Calculated properties

1. CaLaIrPt (Amm2, orthorhombic): HSE12s calculated band gap 0.00 eV